First-principles data

neutral complex [Cd(HO<sub>2</sub>)<sub>2</sub>(H<sub>2</sub>O)<sub>5</sub>] in water, capped trigonal prismatic, singlet, ligand bound by 2 O, protonated at O ×2; ligand, in any protonation state: peroxide; B3LYP-D4/C-PCM with 12 explicit outer waters; mean Cd–O_ligand bond distance 2.268 angstrom; average Cd–OH₂ bond length 2.517 angstrom; number of hydrogen bonds donated to outer-sphere water molecules 9; number of H-bonds accepted from outer-shell waters 7